With r2SCAN+SOC, we obtain for AuSbO4 (space group Cc) a band gap Eg including spin-orbit coupling (r2SCAN) of 0.81 eV.